| Crystal | Symmetry | System | Method | Remark | Result |
|---|---|---|---|---|---|
| amorphous SiO$_2$ surface carrying 4.1 × 10¹⁴ OH/cm² | - | band of the torsion of OH bonded to Si (mixed with the bend of OH bonded to Si; the higher in wavenumber of 2 such; one mode per cell) at the reacting site after the step O-SiHCl2* + H2O → O-SiHCl(OH)* + HCl (earlier: SiHCl3 binds at O-H and loses Cl as HCl), 1.5 nm² cell | rev-vdW-DF2 | such values missed their lab check in r2SCAN+rVV10; one small patch, and a learned potential made the glass; the product may have lower forms | harmonic wavenumber 817 cm⁻¹ |
| diamond cubic Si | Fd-3m | N on Si's site next to interstitial H, charge 0, C3v symmetry, local vibrational mode: the highest of 3, mainly a stretch of Si-H | HSE06 at r2SCAN's lattice | - | harmonic vibrational frequency (64-site supercell, single k-point) 2261 cm⁻¹ |
| beta-Si$_3$N$_4$ | P6$_3$/m | C$_{\mathrm{Si}}$-H$_{\mathrm{i}}$ pair, charge +1, C1 symmetry, local vibrational mode: the 3rd highest of 5, shared by the defect's C and H | RPBE at r2SCAN's lattice | - | harmonic wavenumber 1198 cm⁻¹ |
| hydroxyl-terminated monoclinic HfO$_2$($\bar{1}$11) with 2.3 terminal and 2.3 bridged OH per nm² | - | band of the bend of NH bonded to C and Hf (mixed with the bend of CH bonded to two C; C-C stretch of CH bonded to two C; the higher in wavenumber of 2 such; one mode per cell) at the reacting site after the step OH* + aniline → NHPh* + H2O, 1.3 nm² cell | PBEsol | such values missed their lab check in r2SCAN+rVV10; the product may have lower forms | harmonic wavenumber 1170 cm⁻¹ |